First-principles data

We ran PET-OMAD-S (machine-learned potential) on Y5Bi3 in P63/mcm and found that its formation energy is -0.8 eV/atom.